DFT results

The O atom (of those within 4 Å) whose 1s level changes most at an O vacancy (charge +2) in amorphous InGaZnO4 cooled from the melt at 3 K/ps was studied in LAK with a full core hole on r²SCAN geometries (remark: such values missed their lab check; a learned potential made the glass; some sites aren't minima in HSE06; some sites include a lasting rearrangement of the glass), where its O K-edge XAS centroid shift versus the same atom in the defect-free cell, averaged over 3 sites with 3 In neighbours equals -0.11 eV, its per-atom defect-induced shift of the O K-edge centroid, averaged over the 3 O sites coordinated by 1 In, 2 Ga and 1 Zn equals 0.01 eV, its per-atom defect-induced shift of the O K-edge centroid, averaged over the 4 O sites coordinated by 1 In, 1 Ga and 1 Zn equals 0.03 eV and its per-atom defect-induced shift of the O K-edge centroid, averaged over the 4 O sites coordinated by 1 In, 1 Ga and 2 Zn equals -0.24 eV.